Computed values

m-HfO2(001), bare and reconstructed, then with O replaced by 2 F at 5.7 per nm², recoil ejection of HfF4 from the surface, outward-normal kick to the whole HfF4 group incl. shared ligands, 3 Hf-O and 3 F-Hf bonds to the surface, Hf 1.69 Å below the highest atom, 1.06 nm² cell, 0 K by r2SCAN → mean Hf-O bond length between it and the substrate before the kick 2.23 angstrom, mean F-Hf bond length between it and the substrate before the kick 2.08 angstrom, group-internal mean Hf–F bond length, pre-kick 2.02 angstrom, summed Bader atomic charges of the moiety before the momentum kick -0.11 e, pre-recoil Bader charge QB of the Hf that receives the kick 2.74 e, avg. Bader charge (bonded Hf neighbors, pre-kick) 2.68 e